HISS gives a threefold-coordinated Si defect (bonded to three Si) to which Cl is added, near the interface of Si₂N₂O on (001)-oriented Si (Si side of interface 2, d = 1.0 Å) (remark: one site in one model; the site was built around H, so may be tight; a lower structure may be missing; not checked against measurements) an E_b(Cl) at constant q = 0 (vs. free Cl atom, E_b > 0 means bound) of 2.61 eV, a binding energy relative to an isolated Cl atom with the Fermi level at the Si valence band maximum (positive = bound) of 2.53 eV, an E_bind (isolated Cl atom reference, E_F = E_V + E_g/2 of Si, > 0 if bound) of 2.61 eV and a binding energy E_b with respect to a free Cl atom (E_F at the Si CBM, E_b > 0 if bound) of 2.46 eV.
HISS gives (Si2O)≡Si• + Cl near the interface of HfO₂/SiO₂ on Si(001) (0.5 Å deep in Si, interface 4, bottom Si(001)/SiO₂ interface) (remark: one site in one model; the site was built around H, so may be tight; a lower structure may be missing; not checked against measurements) an E_b(Cl) at constant q = 0 (vs. free Cl atom, E_b > 0 means bound) of 4.39 eV, a binding energy relative to an isolated Cl atom with the Fermi level at the Si valence band maximum (positive = bound) of 4.04 eV, an E_bind (isolated Cl atom reference, E_F = E_V + E_g/2 of Si, > 0 if bound) of 4.39 eV and a binding energy E_b with respect to a free Cl atom (E_F at the Si CBM, E_b > 0 if bound) of 4.39 eV.
HSE gives the oxygen vacancy with an added chlorine atom near the interface of orthorhombic Hf₀.₅Zr₀.₅O₂(100) deposited on amorphous Al₂O₃ (0.0 Å from interface 1 on the amorphous Al₂O₃ side) (remark: one site in one model; a lower structure may be missing; not checked against measurements) an E_b(Cl) at constant q = +2 (vs. free Cl atom, E_b > 0 means bound) of 0.06 eV, a binding energy (positive if bound) relative to a free Cl atom (Fermi level at the VBM of orthorhombic Hf0.5Zr0.5O2) of 0.65 eV and a binding energy (positive if bound) relative to a free Cl atom (Fermi level at mid-gap of orthorhombic Hf0.5Zr0.5O2) of 1.43 eV.
HISS predicts that an O vacancy with added Cl near the interface of amorphous Al₂O₃ on monolayer MoS₂ (1.5 Å from interface 1 on the amorphous Al₂O₃ side) (remark: one site in one model; not checked against measurements) has an E_b(Cl) at constant q = +1 (vs. free Cl atom, E_b > 0 means bound) of 5.36 eV.
HSE predicts that a V_O–Cl complex near the Al₂O₃/cation-terminated In₀.₅Ga₀.₅As(001) interface (0.1 Å inside In₀.₅Ga₀.₅As from interface 1, the cation-terminated top In₀.₅Ga₀.₅As (001) surface capped by Al₂O₃) (remark: one site in one model; includes a wider rearrangement of the stack; not checked against measurements) has an E_b(Cl) at constant q = +1 (vs. free Cl atom, E_b > 0 means bound) of 3.16 eV, a chlorine binding energy referenced to the free atom (Fermi energy at the In₀.₅Ga₀.₅As valence-band maximum, positive if favourable) of 2.83 eV, an energy released on binding a free Cl atom with the Fermi level in the middle of the In₀.₅Ga₀.₅As band gap of 2.57 eV and a Cl binding energy E_b (free-atom reference, positive if bound, E_F at the In₀.₅Ga₀.₅As CBM) of 2.31 eV.
HISS gives missing O atom with Cl added, near the boundary of amorphous ZrO₂ on amorphous Al₂O₃ (0.1 Å from interface 1 on the amorphous Al₂O₃ side) (remark: one site in one model; includes a wider rearrangement of the stack; a lower structure may be missing; not checked against measurements) a Cl binding energy with E_F at the valence band edge of a-ZrO₂ (free-atom reference, positive = bound) of -0.92 eV and a chlorine binding energy (positive when bound, relative to the free atom) for a midgap Fermi level in amorphous ZrO₂ of 2.01 eV.